DFT results

* monoclinic Ge4S2SeTe [Pm], (1,1) superlattice: DFT-LDA Voigt–Reuss–Hill shear modulus 23.17 GPa, Young's modulus E in the Hill approximation 57.98 GPa, maximum phonon frequency at Γ (simulation cell) 302.9 cm^-1, Poisson's ratio (Voigt–Reuss–Hill average) 0.251
* monoclinic AlAs2Ga2InP2 [Pm], (3,3) superlattice: PET-OMAD-S (machine-learned potential) atomic volume 22.8 Å³ per atom